{"compound": "Cu5 Na2 O14 Si4", "space_group": "No. 2", "method": "Boltzmann equation in r2SCAN+U", "coherence fraction κ_C/κ_L at 300 K (r2SCAN+U, BTE) [%]": 9.67, "average phonon linewidth-to-frequency ratio at 300 K from the Boltzmann transport equation with r2SCAN+U [%]": 2.00}
{"compound": "Ga4P3N", "space_group": "Amm2", "method": "r2SCAN+rVV10", "magnetic moment [μB/atom]": 0.00}
{"compound": "dipotassium dimolybdate", "space_group": "No. 2", "method": "HSE06 hybrid DFT", "calculated smallest direct gap [eV]": 4.79}
{"compound": "TbFe2Al", "space_group": "P-3m1", "method": "r2SCAN+DMFT at 600 K with a fixed double counting", "remark": "4f levels left out", "DMFT luminous transmittance of a 10 nm thick metallic film [%]": 23, "paramagnetic gap from the DMFT optics calculation [eV]": 0.0, "conductivity spectral weight from 0 to 0.5 eV in DMFT, normalised to its band-theory value [%]": 94, "α(5000 nm) from DMFT [per μm]": 24.9, "R(5000 nm) from DMFT [%]": 82, "α_sol (flat surface, DMFT) [%]": 38.4}